First-principles data

Sr4O3 (space group R-3m), spin-orbit: if heavy by r2SCAN → electrical resistivity due to phonon scattering at room temperature along the least resistive direction 44.02 μΩ cm, electrical resistivity anisotropy ratio (max/min) 10.82, Ziman resistivity ρ_e-ph at T = 77 K (r²SCAN plus SOC correction, if any) 8.40 μΩ cm, temperature coefficient of the phonon-limited resistivity at room temperature (r2SCAN, with any spin-orbit correction) 0.380 % per K, Drude momentum relaxation time of electrons at room temperature in r2SCAN, with any spin-orbit coupling correction included 25.0 fs, plasma frequency ω_p (r²SCAN, with any spin-orbit correction) 1.76 eV
Co3Ni4Zn (space group I4/mmm) by PBEsol → electrical resistivity due to phonon scattering at room temperature along the least resistive direction 3.96 μΩ cm, mean current spin polarization ⟨P⟩ (e-ph scattering only) 87 %, magnitude of the mean spin polarization P of the phonon-limited conductivity 87 %, maximum spin polarization of the phonon-limited current over all directions 87 %
Al3AgNaSi (space group P4/nmm), spin-orbit: if heavy by r2SCAN → electrical resistivity due to phonon scattering at room temperature along the least resistive direction 13.87 μΩ cm, electrical resistivity anisotropy ratio (max/min) 147.50, Ziman resistivity ρ_e-ph at T = 77 K (r²SCAN plus SOC correction, if any) 2.80 μΩ cm, temperature coefficient of the phonon-limited resistivity at room temperature (r2SCAN, with any spin-orbit correction) 0.380 % per K, Drude momentum relaxation time of electrons at room temperature in r2SCAN, with any spin-orbit coupling correction included 16.2 fs, plasma frequency ω_p (r²SCAN, with any spin-orbit correction) 3.82 eV
AlFe4Si3 (space group Im-3m) by PBEsol → electrical resistivity due to phonon scattering at room temperature along the least resistive direction 7.50 μΩ cm, electrical resistivity anisotropy ratio (max/min) 1.00, ρ_ph(77 K) from Ziman's resistivity formula 0.48 μΩ cm, temperature coefficient of resistivity (TCR) due to electron-phonon scattering at room temperature 0.424 % per K, Drude relaxation time at room temperature 31.7 fs, plasma frequency (PBEsol) 4.54 eV
La5Li4Se7 (space group P-3m1), spin-orbit: if heavy by r2SCAN → electrical resistivity due to phonon scattering at room temperature along the least resistive direction 44.31 μΩ cm, electrical resistivity anisotropy ratio (max/min) 184.35, Ziman resistivity ρ_e-ph at T = 77 K (r²SCAN plus SOC correction, if any) 13.44 μΩ cm, temperature coefficient of the phonon-limited resistivity at room temperature (r2SCAN, with any spin-orbit correction) 0.346 % per K, Drude momentum relaxation time of electrons at room temperature in r2SCAN, with any spin-orbit coupling correction included 7.2 fs, plasma frequency ω_p (r²SCAN, with any spin-orbit correction) 3.20 eV
WTaNaKO6 (space group R3m) by PBEsol → electrical resistivity due to phonon scattering at room temperature along the least resistive direction 14.33 μΩ cm, electrical resistivity anisotropy ratio (max/min) 2.40, ρ_ph(77 K) from Ziman's resistivity formula 1.17 μΩ cm, temperature coefficient of resistivity (TCR) due to electron-phonon scattering at room temperature 0.494 % per K, Drude relaxation time at room temperature 24.0 fs, plasma frequency (PBEsol) 3.38 eV
MgZn2-type Os2Tm by r2SCAN → electrical resistivity due to phonon scattering at room temperature along the least resistive direction 53.57 μΩ cm
Co4MnVGe2 (space group I4_1/amd) by PBEsol → electrical resistivity due to phonon scattering at room temperature along the least resistive direction 162.07 μΩ cm, mean current spin polarization ⟨P⟩ (e-ph scattering only) 100 %, magnitude of the mean spin polarization P of the phonon-limited conductivity 100 %, maximum spin polarization of the phonon-limited current over all directions 100 %
Zr2Si3 (space group Pmmn) by r2SCAN → electrical resistivity due to phonon scattering at room temperature along the least resistive direction 16.45 μΩ cm, electrical resistivity anisotropy ratio (max/min) 2.59, electrical resistivity due to phonon scattering at 77 K, calculated with Ziman's formula and the r2SCAN functional 1.93 μΩ cm, temperature coefficient of the phonon-limited resistivity at room temperature in r2SCAN 0.404 % per K, Drude momentum relaxation time at room temperature calculated with r²SCAN 15.9 fs, plasma energy ħω_p (r2SCAN) 3.78 eV
TiSc2N3 (space group I4/mmm) by r2SCAN → electrical resistivity due to phonon scattering at room temperature along the least resistive direction 14.80 μΩ cm
Sn3Th5B (space group P6_3/mcm) by PBEsol → electrical resistivity due to phonon scattering at room temperature along the least resistive direction 46.01 μΩ cm, electrical resistivity anisotropy ratio (max/min) 4.10, ρ_ph(77 K) from Ziman's resistivity formula 19.10 μΩ cm, temperature coefficient of resistivity (TCR) due to electron-phonon scattering at room temperature 0.351 % per K, Drude relaxation time at room temperature 7.9 fs, plasma frequency (PBEsol) 2.58 eV
Mg3B4O (space group R-3m) by PBEsol → electrical resistivity due to phonon scattering at room temperature along the least resistive direction 10.69 μΩ cm, electrical resistivity anisotropy ratio (max/min) 6.31, ρ_ph(77 K) from Ziman's resistivity formula 0.27 μΩ cm, temperature coefficient of resistivity (TCR) due to electron-phonon scattering at room temperature 0.621 % per K, Drude relaxation time at room temperature 14.7 fs, plasma frequency (PBEsol) 4.74 eV
BeTi3B5 (space group P-62m) by PBEsol → electrical resistivity due to phonon scattering at room temperature along the least resistive direction 6.49 μΩ cm, electrical resistivity anisotropy ratio (max/min) 1.68, ρ_ph(77 K) from Ziman's resistivity formula 0.21 μΩ cm, temperature coefficient of resistivity (TCR) due to electron-phonon scattering at room temperature 0.536 % per K, Drude relaxation time at room temperature 33.0 fs, plasma frequency (PBEsol) 4.45 eV
Sm9Ga4 (space group I4/m) by r2SCAN → electrical resistivity due to phonon scattering at room temperature along the least resistive direction 187.99 μΩ cm
CaZn2Al2Ge2 (space group P-6m2) by r2SCAN → electrical resistivity due to phonon scattering at room temperature along the least resistive direction 15.75 μΩ cm
TiAg2C (space group I4/mmm) by r2SCAN → electrical resistivity due to phonon scattering at room temperature along the least resistive direction 8.11 μΩ cm, electrical resistivity anisotropy ratio (max/min) 5.64, electrical resistivity due to phonon scattering at 77 K, calculated with Ziman's formula and the r2SCAN functional 1.77 μΩ cm, temperature coefficient of the phonon-limited resistivity at room temperature in r2SCAN 0.394 % per K, Drude momentum relaxation time at room temperature calculated with r²SCAN 22.2 fs, plasma energy ħω_p (r2SCAN) 4.44 eV
ZrScN2 (space group R-3m) by PBEsol → electrical resistivity due to phonon scattering at room temperature along the least resistive direction 11.26 μΩ cm, electrical resistivity anisotropy ratio (max/min) 1.05, ρ_ph(77 K) from Ziman's resistivity formula 0.56 μΩ cm, temperature coefficient of resistivity (TCR) due to electron-phonon scattering at room temperature 0.486 % per K, Drude relaxation time at room temperature 9.8 fs, plasma frequency (PBEsol) 6.59 eV
Ni2SbTe2 (space group P6_3/mmc) by r2SCAN → electrical resistivity due to phonon scattering at room temperature along the least resistive direction 22.87 μΩ cm, electrical resistivity anisotropy ratio (max/min) 3.86, electrical resistivity due to phonon scattering at 77 K, calculated with Ziman's formula and the r2SCAN functional 5.69 μΩ cm, temperature coefficient of the phonon-limited resistivity at room temperature in r2SCAN 0.352 % per K, Drude momentum relaxation time at room temperature calculated with r²SCAN 13.9 fs, plasma energy ħω_p (r2SCAN) 3.41 eV
FeCo6Cu (space group Fm-3m) by PBEsol → electrical resistivity due to phonon scattering at room temperature along the least resistive direction 3.89 μΩ cm, mean current spin polarization ⟨P⟩ (e-ph scattering only) 92 %, magnitude of the mean spin polarization P of the phonon-limited conductivity 92 %, maximum spin polarization of the phonon-limited current over all directions 92 %
BaNa2O (space group P4/nmm), spin-orbit: if heavy by r2SCAN → electrical resistivity due to phonon scattering at room temperature along the least resistive direction 6.87 μΩ cm, electrical resistivity anisotropy ratio (max/min) 22.72, Ziman resistivity ρ_e-ph at T = 77 K (r²SCAN plus SOC correction, if any) 1.89 μΩ cm, temperature coefficient of the phonon-limited resistivity at room temperature (r2SCAN, with any spin-orbit correction) 0.353 % per K, Drude momentum relaxation time of electrons at room temperature in r2SCAN, with any spin-orbit coupling correction included 35.2 fs, plasma frequency ω_p (r²SCAN, with any spin-orbit correction) 3.71 eV
TiHfB4 (space group P6/mmm) by r2SCAN → electrical resistivity due to phonon scattering at room temperature along the least resistive direction 5.88 μΩ cm, electrical resistivity anisotropy ratio (max/min) 1.41, electrical resistivity due to phonon scattering at 77 K, calculated with Ziman's formula and the r2SCAN functional 0.33 μΩ cm, temperature coefficient of the phonon-limited resistivity at room temperature in r2SCAN 0.531 % per K, Drude momentum relaxation time at room temperature calculated with r²SCAN 44.9 fs, plasma energy ħω_p (r2SCAN) 4.09 eV
ZnAg3Pd2 (space group P4/mmm) by PBEsol → electrical resistivity due to phonon scattering at room temperature along the least resistive direction 2.21 μΩ cm, electrical resistivity anisotropy ratio (max/min) 1.13, ρ_ph(77 K) from Ziman's resistivity formula 0.43 μΩ cm, temperature coefficient of resistivity (TCR) due to electron-phonon scattering at room temperature 0.353 % per K, Drude relaxation time at room temperature 41.0 fs, plasma frequency (PBEsol) 7.06 eV
Al4Ga2NiNa (space group P4/mmm) by r2SCAN → electrical resistivity due to phonon scattering at room temperature along the least resistive direction 8.83 μΩ cm, electrical resistivity anisotropy ratio (max/min) 2.01, electrical resistivity due to phonon scattering at 77 K, calculated with Ziman's formula and the r2SCAN functional 1.30 μΩ cm, temperature coefficient of the phonon-limited resistivity at room temperature in r2SCAN 0.385 % per K, Drude momentum relaxation time at room temperature calculated with r²SCAN 13.6 fs, plasma energy ħω_p (r2SCAN) 5.83 eV
tetragonal Fe2B (space group I4/mcm) by PBEsol → electrical resistivity due to phonon scattering at room temperature along the least resistive direction 10.10 μΩ cm, mean current spin polarization ⟨P⟩ (e-ph scattering only) 48 %, magnitude of the mean spin polarization P of the phonon-limited conductivity 48 %, maximum spin polarization of the phonon-limited current over all directions 54 %